According to PET-OMat-S (machine-learned potential), Co₅Ni₂ [C2/m, No. 12] has a lowest zone-center optical phonon frequency (negative if imaginary) of 149.0 cm-1. According to DFT-r2SCAN, the CoAuSn₄(112̄0) surface [R3̄m, No. 166] (13.4 Å thick) has a surface energy per unit area of 0.64 J/m^2. According to DFT-HSE06, Ru substituting for Pd in delafossite PdCoO2 [R-3m] (1 in 7) has a density of states N(E) averaged over approximately E_F ± 0.4 eV of 0.101 states/eV per atom, a spin polarization ratio near the Fermi energy of -12.09 % and a net magnetic moment of the simulation cell (spin only) of 1.901 μ_B. According to DFT-r2SCAN, a neutral missing O atom (4-fold site) in HfVO₄ [P2/c, No. 13] (24 atoms/cell) has a computed width of the largest electronic gap close to E_F of 1.581 eV and a computed electronic gap between occupied and empty levels of 0.020 eV. According to DFT-HSE06, a vanadium atom occupying a Ti lattice site in CsNaTiO₃ [Cmcm, No. 63] (on 1 of 8 sublattice sites) has a cell length a of 6.007 Å, a lattice parameter b of 11.37 Å, a unit-cell parameter c of 5.597 Å, a mean dopant–neighbour distance over the 5 closest atoms of 1.897 Å and a change in average atomic volume of -0.130 %. At the r²SCAN+D3(BJ) level, the (100) surface of Sc2In3 [P4/m] (3.5 Å film) shows a surface energy per unit area of 1.28 J/m^2. At the WC level, Heusler TiCu₂Al shows a density of states N(E) averaged over approximately E_F ± 0.4 eV of 0.457 states/eV per atom. At the PBEsol+DMFT level, the (110) surface of MnCo2Al3 [P4/mmm] (8.0 Å film) shows a max. long-lived d moment (PM state) of 2.954 μ_B and a largest instantaneous d-electron local moment of 3.222 μ_B. According to DFT-r2SCAN, the (101) surface of CdO [I4/m] (10.4 Å film) has an EA of 4.73 eV. According to HSEsol, CsMgTlTe₂ [C2/m, No. 12] has a computed E_g (direct) of 2.313 eV. According to DFT-HSE06, a slab cut parallel to the (010) plane of MgTe (approximately 14 Å thick, with Se on the outermost Te sites) has a computed band-gap energy of 2.86 eV. At the rMS-RPBEl level, PdNi2Si4 [R-3m] (remark: doubtful) shows a density of states N(E) averaged over approximately E_F ± 0.4 eV of 0.253 states/eV per atom.